Calculations on MgPd<sub>2</sub>Al<sub>2</sub> (space group P-1, No. 2) with rSCAN yield an electronic DOS in a window of about ±0.4 eV centered on the Fermi energy of 0.346 states/eV per atom.

Calculations on a neutral Pt interstitial in PtSeTe (space group P3m1) (45-atom cell, from the pure elements) with rVV10 yield an energy of formation of 1.10 eV.

With HSE, we obtain for Sn3SeTe2 (space group P-3m1) a calculated electronic gap between occupied and empty levels of 0.000 eV.

With GGA-PBEsol, we obtain for rhodium incorporated on the germanium sublattice (site 2 of 2) in GeS<sub>2</sub> (space group Fdd2, No. 43) (1 out of 12) a ΔE<sub>sub</sub> of 1.53 eV.

Calculations on the GaAl<sub>3</sub>As<sub>3</sub>Sb (11-20) surface (space group P3m1, No. 156) (8.2-Å-thick slab) with LDA yield an electron affinity of 3.96 eV.

With GGA-PBEsol, we obtain for Ba<sub>3</sub>As<sub>2</sub>Sb (space group P-62m, No. 189) (remark: doubtful: the gap is so narrow that the bands may be crossed or inverted) a calculated E<sub>gap</sub> of 0.11 eV.

Calculations on cadmium incorporated on the aluminum sublattice in Nb<sub>2</sub>Mo<sub>2</sub>AlC<sub>3</sub> (space group P6<sub>3</sub>/mmc, No. 194) (25% Cd-doped) with HSE yield an electronic DOS in a window of about ±0.4 eV centered on the Fermi energy of 0.331 states/eV per atom.

Calculations on the (11-20) surface of Ta4CN3 (space group P-6m2) (4.4 Å film) with vdW-DF2 (remark: doubtful: it includes the strain energy of another functional's geometry) yield a surface energy σ of 2.68 J/m^2.

With r2SCAN+SOC, we obtain for the (100) surface of Hf4VN4 (space group I4/m) (3.4 Å film) a work function of 2.76 eV.

Calculations on nitrogen incorporated on the oxygen sublattice (site 2 of 3) in Li<sub>2</sub>FeAlO<sub>4</sub> (space group Pmn2<sub>1</sub>, No. 31) (1 out of 16) with GGA-PBEsol yield a total magnetic moment per cell of 19 μ_B and a largest atomic spin magnetic moment of 3.888 μ_B.

With GGA-PBEsol, we obtain for a neutral indium antisite on the niobium site (site 3 of 4) in Nb<sub>15</sub>In (space group Pm-3m, No. 221) (supercell size: 32 atoms, chemical potential limit: Nb-rich) an energy of formation of 0.34 eV.

Calculations on Na<sub>5</sub>Co<sub>2</sub>S<sub>4</sub>Br (space group Imm2, No. 44) with HSE yield a calculated largest E<sub>g</sub> near the Fermi energy of 3.579 eV, a calculated electronic gap between occupied and empty levels of 3.579 eV and a largest atomic spin magnetic moment of 2.542 μ_B.

With BEEF-vdW, we obtain for the ordered ZnSe<sub>0.2</sub>Te<sub>0.8</sub> (010) surface (space group Cm, No. 8) (4.2-Å-thick slab) an ionisation energy of 5.66 eV.

Calculations on arsenic incorporated on the nitrogen sublattice (site 1 of 8) in In<sub>2</sub>Ga<sub>3</sub>Al<sub>3</sub>N<sub>8</sub> (space group R3m, No. 160) (12.5% As-doped) with HSE yield a calculated electronic gap between occupied and empty levels of 0.000 eV.

Calculations on the TiPdSi (010) surface (space group Pnma, No. 62) (7.5-Å-thick slab) with HSE yield a work function of 4.45 eV.

With rVV10, we obtain for bismuth incorporated on the titanium sublattice in ordered Zr<sub>0.5</sub>Ti<sub>0.5</sub>Se<sub>2</sub> (space group P2/m, No. 10) (1 out of 4) a ΔE<sub>sub</sub> of 2.80 eV.

With GGA-PBEsol, we obtain for CsIO<sub>3</sub> (space group Pmn2<sub>1</sub>, No. 31) a modulus of rigidity (Hill average) of 15.22 GPa, a Young's modulus (Voigt–Reuss–Hill average) of 37.66 GPa, a ν<sub>VRH</sub> of 0.238, a longitudinal sound velocity v<sub>l</sub> (polycrystalline) of 2.907 km s⁻¹, a polycrystalline transverse sound velocity of 1.705 km s⁻¹ and a Debye temperature from elastic wave velocities of 209.0 K.

With MACE-MPA-0 (machine-learned potential), we obtain for LaRhGeO (space group P4/nmm, No. 129) a frequency of the lowest Γ-point optical mode (negative values denote imaginary frequencies) of 54.06 cm-1.

With r2SCAN+rVV10, we obtain for the VCr<sub>2</sub>Pt<sub>8</sub> (001) surface (space group Immm, No. 71) (11.5-Å-thick slab) a calculated E<sub>gap</sub> of 0.00 eV.

With HSEsol, we obtain for the V<sub>4</sub>Cr<sub>2</sub>Mn<sub>3</sub> (11-20) surface (space group P-3m1, No. 164) (8.0-Å-thick slab) a calculated E<sub>gap</sub> of 0.00 eV.

With LDA, we obtain for the Bi<sub>2</sub>S<sub>3</sub> (0001) surface (space group R-3c, No. 167) (12.4-Å-thick slab) a calculated E<sub>gap</sub> of 1.04 eV. Experiment gives bulk Bi2S3 (Pnma) a band gap of 1.3 eV (direct).

With HSE, we obtain for the WPd<sub>12</sub> (001) surface (space group Im-3, No. 204) (3.7-Å-thick slab) an electronic DOS in a window of about ±0.2 eV centered on the Fermi energy of 0.369 states/eV per atom.

Calculations on the CoPtSi (110) surface (space group F-43m, No. 216) (9.6-Å-thick slab) with r²SCAN yield an electronic DOS in a window of about ±0.2 eV centered on the Fermi energy of 0.610 states/eV per atom.

With PBEsol+DMFT, we obtain for Hf<sub>6</sub>Fe<sub>5</sub>Co (space group Immm, No. 71) a maximum PM-phase persistent d-shell moment of 0.461 μ_B, a highest instantaneous on-site magnetic moment of the d electrons of 1.654 μ_B and a ratio of the quasiparticle effective mass to the band mass of 1.531.